Computed values

FE o-phase HfO$_2$ (Pca2_1) containing substitutional Al (12.5% of cations, filling adjacent bc cation planes in turn) and compensating O vacancies (3.12% of O sites), stress-free, Hf28Al4O62 cell, single domain, axis 1 the long one and 3 along the polarization as counted from fluorite by HSE06 (remark: not checked against measurements; the polar phase is strongly distorted) => effective d33,f of a film clamped by its substrate, along c -9.20 pm/V